compound & symmetry & case & theory & remark & result \\
\hline
hexagonal MoP & P$\bar{6}$m2 & tantalum diffusing interstitially & RPBE on r²SCAN geometries & not checked against measurements & migration barrier within the (001) plane 1.35 eV; upper bound on the 3D migration barrier 1.73 eV; transition-state solution energy of Ta, highest saddle, vs. elemental bulk Ta 7.94 eV; true interstitial energy above the ground-state configuration on a host lattice site 0.59 eV; direct interstitial hopping barrier (no intermediate substitutional configuration) 0.76 eV \\
H$_{2}$O$_{2}$* → 2 OH* step on Mo(110) bearing an adlayer of 12.5 CO/nm² & - & in-plane cell area 1.12 nm² & rev-vdW-DF2 & not checked against measurements & ΔE of reaction with adsorbates at infinite separation -4.84 eV \\
gas-phase reaction GeCl$_{2}$F$_{2}$ + HF → GeClF$_{3}$ + HCl & - & - & PBE0-D3(BJ)//ωB97X-D3(BJ) & - & heat of reaction ΔH at 298 K 10.4 kJ/mol \\
cubic GaAs & F$\bar{4}$3m & Ni on the Ga sublattice at the As-terminated core of the Frank partial dislocation of vacancy character, Burgers vector b = 1/3⟨111⟩, dislocation line ∥ ⟨110⟩, stacking fault plane (111), most stable core found, defect spacing along the line 16.0 Å & HSE06 on r²SCAN geometries & the same calculation in r2SCAN missed its lab check in Si; includes the potential of a charged line, which depends on the cell & E$_{b}$ to the dislocation (E$_{b}$ > 0 attractive), E$_{F}$ − E$_{VBM}$ = 0.26 eV 0.96 eV; E$_{b}$ to the dislocation (E$_{b}$ > 0 attractive), E$_{F}$ − E$_{VBM}$ = 1.22 eV 0.76 eV \\
Si$_{3}$H$_{8}$ on silicon-terminated tetragonal MoSi$_{2}$(112) with a pre-existing N(CH$_{3}$)$_{2}$ coverage of 4.0 per nm² & - & in-plane cell area 1.24 nm² & rev-vdW-DF2 & this method missed its lab check on clean surfaces & adsorption energy E$_{ads}$ (negative = bound) -0.44 eV; change in adsorption energy relative to the clean surface (positive = weaker binding) 0.10 eV \\
a shorted capacitor of polar (Pca21) Hf0.5Zr0.5O2 (001) between Ta-ended TaN(111) electrodes & - & 8 cation planes thick, ordered alloy, rock-salt TaN strained to fit the film, abrupt single-domain model, polarization counted from cubic fluorite, with 1/2 O added for each outermost cation at its top interface, polarized away from the top interface & r²SCAN+rVV10 & not checked against measurements; an electrode reconstructed; an electrode reconstructed in the reference capacitor & n-type Schottky barrier shift at the top interface with respect to the stoichiometric case -0.31 eV \\
cubic GaSb & F$\bar{4}$3m & Ge_Sb at the Sb core of the 90° Shockley partial dislocation, Burgers vector 1/6⟨112⟩, line along ⟨110⟩, glide plane (111), core structure: glide set, with the double-period reconstruction, one defect per 17.3 Å of line & HSE06 on r²SCAN geometries & not checked against measurements; an electronic state is unsure & thermodynamically stable defect charge state at the core, midgap Fermi level -1 e; stable q (bulk site, E$_{F}$ − E$_{V}$ = E$_{g}$/2) -1 e \\
H adsorbed on clean GaN(10$\bar{1}$0), coverage 4.1 nm⁻² & - & reaction 1/2 H2(g) → H(surface), surface area of 0.99 nm² per cell & RPA@PBEsol//r²SCAN+rVV10 & not checked against measurements & mean energy change of the reaction on going from zero to this coverage -0.93 eV \\
reaction Ru(dmpd)2(g) + 3 HCHO(g) → Ru(s) + 2 CH3CCH(g) + 4 C2H2(g) + 3 CO(g) + 6 H2(g) & - & dmpd: 2,4-dimethylpentadienyl & rev-vdW-DF2 & this method missed its lab check, putting depositions too far uphill & electronic energy change of the reaction, ΔE 14.89 eV; Gibbs free energy change at 200 °C for gaseous reactants and products each at 1 bar 5.34 eV; Gibbs free energy change at 300 °C for gaseous reactants and products each at 1 bar 3.69 eV; Gibbs free energy change at 400 °C for gaseous reactants and products each at 1 bar 2.03 eV \\
amorphous gallium zinc oxide with an atomic Ga:Zn ratio of 5:1 & - & O atom (neighbours Ga at 1.94 Å (which has 3 O), Zn at 2.01 Å (4 O), Ga at 2.03 Å (4 O), Ga at 2.05 Å (5 O); 2.3 Å from the defect) at an O vacancy (charge 0; the missing O was bonded to 3 Ga; nearest metals Ga at 1.5 Å, Ga at 1.6 Å, Ga at 2.1 Å, Ga at 3.6 Å and Ga at 3.7 Å) & r²SCAN with a full core hole & such values missed their lab check; a learned potential made the glass & O K-edge XANES onset shift (same atom, with defect minus without) -0.45 eV; O K-edge XANES centroid shift (same atom, with defect minus without) -0.23 eV \\
hexagonal Ti$_{2}$AlN & P6$_{3}$/mmc & B bound to the Ti vacancy, B coordination: 4 Al + 5 Ti, one Al relocated (Al site → Ti site) & r²SCAN & not checked against measurements & interstitial B–vacancy binding energy without zero-point correction (positive = attractive) 0.25 eV; E$_{bind}$(B_i–vacancy) incl. ZPE (attraction positive) 0.28 eV \\
DMAS/bare TaC(100) & - & associative (non-dissociative) adsorption at 0.78 nm⁻² & r²SCAN+rVV10 & - & deformation energy of the surface 0.52 eV; distortion energy of the adsorbate, E$_{dist}$,ads 2.58 eV; adsorbate-slab interaction energy, excluding deformation energies -5.31 eV; E$_{ads}$,nl (nonlocal dispersion part of the adsorption energy) -0.56 eV \\
3-atom tin nucleus on the surface of monolayer MoSe$_{2}$ & - & most stable cluster geometry obtained, surface reaction not included & GGA-PBEsol & the same calculation in r2SCAN+rVV10 missed its lab check & E$_{b}$/n relative to isolated adatoms (positive = attractive) 1.30 eV; detachment energy of one atom to an isolated adatom 2.01 eV \\
cubic Al & Fm$\bar{3}$m & substitutional Mn (Al site) at the 1/2⟨110⟩ dislocation of 60° character, dislocation with b = 1/2⟨110⟩ lying along ⟨110⟩ in the (111) slip plane, defect–image distance 8.5 Å along the line & GGA-PBEsol & the same calculation in r2SCAN missed its lab check & segregation energy to the dislocation, sign chosen so that positive means attraction 0.24 eV \\
bare Co(0001) & - & B atom (in BCl2; bonded to 2 Cl, and to 3 Co of the surface) of the adsorbed product of the step BCl3 → BCl2* + Cl*, coverage 1.19 per nm² & r²SCAN on r²SCAN+rVV10 geometries & the product may have lower forms & ground-state Bader charge of B 0.94 e; B Bader charge (core-hole state, incl. hole charge) -0.18 e; adsorbate Bader electron gain in the core-hole state (overstates charge transfer) 1.30 \\
Mo_i in amorphous As$_{2}$Se$_{3}$ & - & charge state 0, averaged over the lowest-energy site in each cell & PBEsol on r²SCAN geometries & not checked against measurements; a learned potential made the glass; the guest binds to a flaw of the glass in some cells; the glass settled further in some cells & solution energy referenced to bulk Mo -0.33 eV; dissolution energy with respect to a free Mo atom -7.45 eV \\
C$_{2}$H$_{6}$_ads → C$_{2}$H$_{5}$_ads + H_ads on aluminum-terminated Ni$_{2}$Al$_{3}$(10$\bar{1}$1) & - & - & rev-vdW-DF2 & not checked against measurements & ΔE of reaction with adsorbates at infinite separation -0.45 eV \\
monoclinic HfO$_{2}$ & - & $\mathrm{Cu_{i}}$-$\mathrm{Sn_{Hf}}$, charge +3, atom: Cu with 4 O at 1.82 to 1.83 Å and 2 Hf at 2.58 Å, part of the defect & r²SCAN & - & ground-state Bader charge of Cu 1.13 e \\
cubic ordered In$_{0.25}$Al$_{0.75}$As & P$\bar{4}$3m & $\mathrm{Zn_{In}}$, alloy with an ordered atomic arrangement & HSE & - & nearest-neighbor Zn-As distance (charge state -1) 2.47 angstrom; Zn off-site displacement, q = -1 0.00 angstrom \\
amorphous indium hafnium oxide (In:Hf = 5:1 in atomic ratio) with interstitial hydrogen & - & mean over 8 sites with 3 In around the hydroxyl's O & HSE & a learned potential made the glass; not checked against measurements & lowest single-step proton hopping barrier between O atoms, charge state +1 0.69 eV \\
W substituting for Si at the coincidence interface of tetragonal WSi$_{2}$(110) with Ti-terminated TiN(111) & - & on the most compressed Si site, 1 antisite/0.71 nm², 4:9 surface cells, twisted by 0.2°, TiN strained by 1.2% and 0.4% in plane & r²SCAN & not checked against measurements; an idealized interface, with no sites tried inside the TiN & energy of the segregated solute minus that of the solute on a substitutional site in bulk WSi$_{2}$ -0.99 eV \\
amorphous In-Ga-Zn-O (In:Ga:Zn = 3:1:2) & - & O atom (bonded to 1 In, 1 Ga and 2 Zn; 2.52 Å from the defect) at an O vacancy (charge +2; the missing O was bonded to 2 In and 1 Zn; nearest metals Zn at 2.2 Å, In at 2.6 Å, In at 2.6 Å, Zn at 2.9 Å and In at 3.1 Å) & r²SCAN & such values missed their lab check; a learned potential made the glass & ¹⁷O quadrupolar coupling constant C_Q 3.78 MHz; EFG asymmetry parameter η 0.85 \\
uncovered (110) face of tungsten & - & surface W atom (bonded to 10 W, and to O and C of the adsorbate; level with the adsorbate-free surface's top heavy atom; one of 2 alike) beside intact adsorbed CoCp(CO)2, at a coverage of 0.88/nm² & r²SCAN on r²SCAN+rVV10 geometries & at best metastable, as a reacted form is lower & ground-state Bader charge of W 0.38 e; W Bader charge (core-hole state, incl. hole charge) -0.19 e \\
freestanding (001)-oriented monoclinic ZrO$_{2}$ (P21/c) thin film with a thickness of 6 cation layers & - & 2 Sc_Zr and 1 V_O in a bare 2×1 cell of 54 Å², dopants in the first subsurface cation layer & PBEsol on r²SCAN+rVV10 geometries & the same calculation in r2SCAN+rVV10 missed its lab check; includes a move of the O vacancy to the surface; the doped film is only metastable with the dopants in the middle; includes a rearrangement of a face with the dopants in the middle & energy of segregation from the centre of the film (negative if favourable) -0.264 eV per Sc \\
α-Al$_{2}$O$_{3}$ & R$\bar{3}$c & $\mathrm{Ta_{Al}}$, charge -1, spin 3/2, about C3 symmetry, nucleus: O with 3 Al at 1.79 to 1.92 Å and 1 Ta at 2.11 Å, 2.11 Å from the atom with the most spin, mean of 3 alike & r²SCAN on HSE06 geometries & in a test radical the isotropic part was over 25% off the all-electron value & isotropic hyperfine interaction with the oxygen-17 nucleus -3.26 MHz; anisotropic part b of the ¹⁷O hyperfine interaction (A∥ = a$_{iso}$ + 2b) 1.90 MHz \\
In$_{2}$O$_{3}$ in the amorphous state & - & In atom (with a share of the trapped electrons; neighbours O at 2.15, 2.24, 2.24 and 2.34 Å; nearest metal In at 3.10 Å; 3.28 Å from the defect) at interstitial H (charge -1; as a hydroxyl; nearest metals In at 2.5 Å, In at 2.6 Å, In at 2.6 Å, In at 2.7 Å and In at 3.0 Å) & HSE06 on r²SCAN geometries & such values missed their lab check, which had only other elements; a learned potential made the glass; it may ionize in a larger cell; metals trap two of the electrons, and in HSE06 such forms are almost never as stable as charge +1; includes a lasting rearrangement of the glass & ¹¹⁵In quadrupole coupling C_Q (eQV_zz/h) -232 MHz; EFG asymmetry parameter η 0.35 \\
hexagonal VSi$_{2}$ & P6$_{2}$22 & sulfur diffusing interstitially, pathway passes through substitutional S on the Si site, with the Si atom kicked out & PBEsol on rescaled r²SCAN geometries & not checked against measurements; an unconverged hop may be higher; reaching this path from the most stable site may cost more; by separate channels that join only at a higher energy & diffusion barrier in the (001) plane without zero-point correction 0.42 eV; migration energy E$_{m}$ within the (001) plane including r2SCAN ZPE 0.41 eV \\
clean Cu(100) single-crystal surface & - & ordered monolayer of the sulfonic acid C4H10O3S (R-SO3H → RSO3* + ½ H2, R = butyl) & optB88-vdW on rev-vdW-DF2 geometries & not checked against measurements; a small difference, which magnifies errors & reaction energy per additional molecule as coverage goes from 3.94 to 4.51 nm⁻² (negative if favourable) -2.1 eV; reaction energy per additional molecule as coverage goes from 4.51 to 5.26 nm⁻² (negative if favourable) -1.0 eV \\
outward hopping of F atoms at the Ti$_{5}$Si$_{3}$(0001) surface with Si/Ti termination & - & 5 F adatoms per cell (10.4 nm⁻²), the most weakly bound one resurfacing from its preferred site at most 2.15 Å deep to its preferred surface site while the rest remain adsorbed & RPBE on rescaled rev-vdW-DF2 geometries & not checked against measurements & overall classical barrier height (ZPE excluded) 2.00 eV \\
hydrogen-terminated silicon (110) with one Si-H bond per top-layer atom & - & etch step (*Si)(*SiH)2SiBr + H2O(g) → (*Si)(*SiH)SiBr(OH) + *SiH2 (H2O breaking the Si-Si chain bond), simulation cell of 1.25 nm² & transition-state theory on HSE06-D3(BJ)//r²SCAN+rVV10 with a ωB97M-V cluster correction & r2SCAN+rVV10 missed its lab check on barriers & log10 of the rate of passage through the TS in s⁻¹ per free site from the gas-phase reactant at 1 Torr and 25 °C -40.0; log10 of the rate of passage through the TS in s⁻¹ per free site from the gas-phase reactant at 1 Torr and 250 °C -21.8; log10 of the rate of passage through the TS in s⁻¹ per free site from the gas-phase reactant at 1 Torr and 600 °C -11.9; base-10 logarithm of the first-order rate constant in s⁻¹ for reaction of the adsorbed reactant at 25 °C -34.2; base-10 logarithm of the first-order rate constant in s⁻¹ for reaction of the adsorbed reactant at 250 °C -15.2 \\
Rh(100) + 3.5 Cl/nm² (adsorbed on the bare surface) & - & reaction 1/2 Cl2(g) → Cl(surface), surface area of 1.15 nm² per cell & r²SCAN+rVV10 & this method missed its lab check; its electronic state is in doubt & mean energy change of the reaction on going from zero to this coverage -2.72 eV; interval-averaged reaction energy (coverage from 0.9/nm² to the current coverage) -2.71 eV \\
CF$_{3}$C(O)CHC(CF)O* → CF$_{2}$C(O)CHC(CF)O* + F*, Al/Cu-terminated θ-CuAl$_{2}$(101) & - & - & optB88-vdW//rev-vdW-DF2 & the same calculation in rev-vdW-DF2 missed its lab check & E$_{TS}$ − E$_{IS}$, with the adsorbed reactant as initial state 0.58 eV \\